DFT results

Formula  Symmetry  System  Theory  Remark  Result  experiment
TiMoS2Te2  P-6m2  -  LDA  doubtful: the smearing may have much effect on the result  density of states within about 0.2 eV of the Fermi level 0.618 states/eV per atom; largest spin moment on one atom 0.000 μB  -
orthorhombic Ba₂CdP₂  Cmc2₁, no. 36  keeping the Ba₂MgP₂ lattice  HSE06  -  calculated band gap 1.4 eV  -
monoclinic ZnN₆  C2, no. 5  +1.6% equibiaxial strain in (010)  PBEsol  -  calculated band gap 3.3 eV  -
tetragonal Ba₂ZrNbO₆  P4/mmm, no. 123  -  SevenNet-l3i5 (machine-learned potential)  -  shear modulus (Hill average) 74.08 GPa; Young's modulus (Hill average) 191.4 GPa; elastic constant C11 248.8 GPa; elastic constant C12 124.4 GPa; elastic constant C13 87.26 GPa; elastic constant C33 282.4 GPa  -
rhombohedral SnSiC₃  R3m, no. 160  -  rSCAN  -  density of states within about 0.2 eV of the Fermi level 0.125 states/eV per atom  -
L12 Fe₃Pt  -  collinear up-up-down state  PBEsol+SOC  -  density of states within about 0.2 eV of the Fermi level 1.629 states/eV per atom; largest spin moment on one atom 2.360 μB; largest orbital moment on one atom, in size 0.100 μB; energy relative to the parallel start 93.51 meV per Fe atom  Fe3Pt (ordered fcc, Pm-3m): ordered moment 2.7 μB (for Fe)
cubic Mo₂RuNiSi₂  F4̄3m, no. 216  -  PET-OMat-S (machine-learned potential)  -  volume 15 Å³/atom  -
orthorhombic WMoIr₂Co₄  Amm2, no. 38  -1% equibiaxial strain in (001)  MACE-MPA-0 (machine-learned potential)  -  volume 13 Å³/atom  -
monoclinic LiVPO₅  C2/m, no. 12  -  PBEsol  -  volume 13 Å³/atom  -
monoclinic Mo₄CoNi₃Si₄  Pm, no. 6  -  r2SCAN  -  density of states within about 0.4 eV of the Fermi level 0.719 states/eV per atom  -
rhombohedral RuNi₃GeSi₃  R3, no. 146  -  PBEsol  -  volume 12 Å³/atom  -
monoclinic CdZnGeO₄  P2/m, no. 10  -  HSE06  -  calculated band gap 2.6 eV  -
VSn2PtS8  P-3m1  -  r²SCAN+rVV10  -  volume 21 Å³/atom  -
Nb  -  -1.6% equibiaxial strain in (110)  HSE06  -  calculated band gap 0.0 eV  unstrained Nb (Im-3m): band gap 0 eV (a metal, no gap)
tetragonal LaAg₂Ga₂  I4/mmm, no. 139  -  r2SCAN  -  density 7.800 g/cm³; mean distance to the nearest neighbour 2.714 Å; lattice constant a 4.486 Å; lattice constant c 10.45 Å; mean distance from the Ga site to its 5 nearest neighbours 2.600 Å  -
Re6IrCo  P4/mmm  -  r2SCAN  -  density of states within about 0.2 eV of the Fermi level 0.753 states/eV per atom  -